First-principles data

When a W vacancy defect in monoclinic MgWO4 is calculated with HSE, the (−3/−6) thermodynamic transition level above the valence band edge is 3.99 eV and the (−3/−6) thermodynamic transition level below the conduction band edge is 0.85 eV. We ran r²SCAN on a complex of a substitutional Al impurity at the Zn site and a substitutional Sn impurity at the Ga site in InGaZnO4 (#10) (atomically ordered alloy) (remark: at or just beyond a band edge in HSE06) and found that its (+2/0) thermodynamic transition level above the valence band edge is 2.24 eV. We ran r2SCAN+rVV10 with HSE06 band edges on a Mg vacancy defect in MgHg3S4 (#215) and found that its (+4/+2) thermodynamic transition level above the valence band edge is 0.49 eV, its (+4/+2) thermodynamic transition level below the conduction band edge is 0.88 eV, its (+2/0) thermodynamic transition level above the valence band edge is 0.75 eV, its (+2/0) thermodynamic transition level below the conduction band edge is 0.62 eV, its (0/−2) thermodynamic transition level above the valence band edge is 0.81 eV and its (0/−2) thermodynamic transition level below the conduction band edge is 0.56 eV. We ran r2SCAN with HSE06 band edges on a substitutional Si impurity at the Ga site in Lu3Ga5O12 garnet (Wyckoff position 24d at (0.38, 0, 0.25)) and found that its (+1/0) thermodynamic transition level above the valence band edge is 5.18 eV and its (+1/0) thermodynamic transition level below the conduction band edge is 0.02 eV. When a substitutional Si impurity at the P site in CdP2 (#33) (crystallographic site 4a located at 0.12, 0.44, 0.35) is calculated with HSE, the (+1/0) thermodynamic transition level above the valence band edge is 0.19 eV, the (+1/0) thermodynamic transition level below the conduction band edge is 1.92 eV, the (0/−1) thermodynamic transition level above the valence band edge is 0.66 eV and the (0/−1) thermodynamic transition level below the conduction band edge is 1.45 eV. When a H interstitial in chalcopyrite ZnGeAs2 (#122) is calculated with DD-RSH-CAM, the (+1/−1) thermodynamic transition level above the valence band edge is 0.84 eV and the (+1/−1) thermodynamic transition level below the conduction band edge is 0.33 eV. When F on O's site in Ba4O3 (P-43m) is calculated with r2SCAN+rVV10 with HSE06 band edges, the (+1/0) thermodynamic transition level above the valence band edge is 0.20 eV, the (+1/0) thermodynamic transition level below the conduction band edge is 0.25 eV, the (0/−1) thermodynamic transition level above the valence band edge is 0.35 eV and the (0/−1) thermodynamic transition level below the conduction band edge is 0.10 eV. When Ta vacancy in Sr2InTaO6 (C2/m) is calculated with r2SCAN with HSE06 band edges (remark: further charges may be stable), the (+2/+1) thermodynamic transition level above the valence band edge is 1.56 eV, the (+2/+1) thermodynamic transition level below the conduction band edge is 4.16 eV, the (+1/−1) thermodynamic transition level above the valence band edge is 1.57 eV, the (+1/−1) thermodynamic transition level below the conduction band edge is 4.16 eV, the (−1/−3) thermodynamic transition level above the valence band edge is 2.20 eV and the (−1/−3) thermodynamic transition level below the conduction band edge is 3.52 eV. When a complex of a H interstitial and a H interstitial in monoclinic ZrO2 is calculated with r²SCAN, the (+2/0) thermodynamic transition level above the valence band edge is 2.71 eV and the (0/−2) thermodynamic transition level above the valence band edge is 3.73 eV. We ran r2SCAN with HSE06 band edges on an As vacancy defect in CuAu-ordered Ga2AsP and found that its (+1/−1) thermodynamic transition level above the valence band edge is 0.70 eV, its (+1/−1) thermodynamic transition level below the conduction band edge is 1.20 eV, its (−1/−2) thermodynamic transition level above the valence band edge is 1.81 eV, its (−1/−2) thermodynamic transition level below the conduction band edge is 0.08 eV, its (−2/−3) thermodynamic transition level above the valence band edge is 1.85 eV and its (−2/−3) thermodynamic transition level below the conduction band edge is 0.05 eV. When a substitutional Li impurity at the Mg site in MgCdTe2 (#115) is calculated with DD-RSH-CAM (remark: further charges may be stable), the (+1/−1) thermodynamic transition level above the valence band edge is 0.47 eV and the (+1/−1) thermodynamic transition level below the conduction band edge is 2.44 eV. We ran HSE on interstitial O in CaAg2O4 (#88) and found that its (+1/0) thermodynamic transition level above the valence band edge is 0.61 eV and its (+1/0) thermodynamic transition level below the conduction band edge is 1.87 eV. We ran HSE on a Ge vacancy defect in BaGeSiS4 (#11) and found that its (+2/0) thermodynamic transition level above the valence band edge is 0.78 eV, its (+2/0) thermodynamic transition level below the conduction band edge is 2.62 eV, its (0/−2) thermodynamic transition level above the valence band edge is 1.36 eV and its (0/−2) thermodynamic transition level below the conduction band edge is 2.04 eV. When Hf on La's site next to Si on La's site in hexagonal La2O3 (P-3m1) is calculated with PBE0 (remark: the host may rearrange around Hf_La–Si_La(+4); the host may rearrange around Hf_La–Si_La(+5)), the (+5/+4) thermodynamic transition level above the valence band edge is 0.76 eV. We ran r2SCAN with HSE06 band edges on a substitutional Ni impurity at the Y site in xenotime YPO4 and found that its (+1/0) thermodynamic transition level above the valence band edge is 0.53 eV, its (+1/0) thermodynamic transition level below the conduction band edge is 7.29 eV, its (0/−1) thermodynamic transition level above the valence band edge is 1.21 eV, its (0/−1) thermodynamic transition level below the conduction band edge is 6.61 eV, its (−1/−2) thermodynamic transition level above the valence band edge is 5.54 eV and its (−1/−2) thermodynamic transition level below the conduction band edge is 2.28 eV. When F on Se's site in Cd4Te2SeS (I-42m) is calculated with r2SCAN+rVV10 with HSE06 band edges, the (+1/−1) thermodynamic transition level above the valence band edge is 1.24 eV and the (+1/−1) thermodynamic transition level below the conduction band edge is 0.14 eV.